Computed values

Crystal	Space group	System	Method	Remark	Debye temperature Θ$_D$ from the average sound velocity [K]	measured
In$_4$Al$_2$P$_3$Sb$_2$As	Cm	-	PET-OMAD-S (machine-learned potential)	-	258.7	-
InAl$_5$P$_6$	Cm	-	PET-OMAD-S (machine-learned potential)	-	442.4	-
B$_2$Al$_3$P$_2$As$_3$	Imm2	-	PET-MAD-S 1.6 (machine-learned potential)	-	522.9	-
InGa$_2$Al$_2$P$_5$	Cm	-	PET-MAD-S 1.6+D3(BJ) (machine-learned potential)	-	419.3	-
rock-salt InP	Fm-3m	-	PBE+D4	-	321.9	InP (F-43m): Debye temperature = 321 K
SnSi7	P-4m2	-	DFT-r2SCAN	-	528.1	-
CdZnSe2	Pmc21	-	DFT-PBE	-	214.7	-
TiIrAl	P3m1	-	DFT-PBE	-	318.0	-
ScH2F	P4/mmm	-	DFT-PBE	-	518.3	-
TiCuAl$_2$	P4/mmm	constrained to the CoCuAl$_2$ lattice	DFT-PBEsol	-	581.2	-
NaLiTaNbO$_6$	R3	-	DFT (LDA)	-	525.8	-
Hg$_2$SnF$_6$	P$\bar{3}$1m	-	DFT-r2SCAN	-	170.8	-
fcc cobalt	-	-	PBE+rVV10L	-	515.4	Debye temperature = 410 K (cubic)
PbSi4C5	I-4	-	DFT-PBEsol	-	766.5	-
CdSnO$_3$ (cadmium metastannate)	R3c	-	SevenNet-0 (machine-learned potential)	-	420.9	-
trigonal barium disilicide	-	-	DFT-PBEsol	-	335.4	BaSi2 (Pnma): Debye temperature = 260 K
HgBe$_4$SSe$_4$	Imm2	-	DFT-PBEsol	-	350.9	-
YScGaN3	P3m1	-	DFT-r2SCAN	-	541.7	-
BiIn$_2$GaO$_6$	R3	-	DFT-r2SCAN	-	390.7	-
ordered Nb$_{0.5}$Ta$_{0.5}$B	P4/mmm	constrained to the NbTaC$_2$ lattice	DFT-PBE	-	631.6	-
ordered In$_{0.25}$Ga$_{0.75}$Sb	Amm2	-	DFT-r2SCAN	-	244.7	-
Al$_4$PAsSb$_2$	Pm	-	PET-OMat-S (machine-learned potential)	-	346.0	-
CuPt-ordered GaAlAs2	R3m	-	PET-OMAD-S+D3(BJ) (machine-learned potential)	-	334.0	-
PdAu$_3$	P$\bar{6}$m2	-	DFT-PBEsol	-	191.9	-
ScGa$_2$Al$_3$N$_6$	P3m1	-	DFT-PBE	-	673.3	-
In$_3$As$_2$Sb	Imm2	-	DFT-PBEsol	doubtful	220.1	-
Al$_4$Bi$_2$AsSb	P$\bar{4}$2m	-	DFT (LDA)	-	263.5	-
InGa$_2$P$_3$	P3m1	-	DFT-PBEsol	-	372.7	-
K$_2$S$_3$ (potassium trisulfide)	Pnma	-	DFT (LDA)	-	255.8	-
CoAuSn$_2$	P$\bar{3}$m1	-	DFT-PBE	-	246.6	-
SnGe$_3$Si$_2$N$_8$	Imm2	-	PET-OMat-S (machine-learned potential)	-	790.5	-
RuCrCoSi	F-43m	-	DFT-PBEsol	-	450.7	-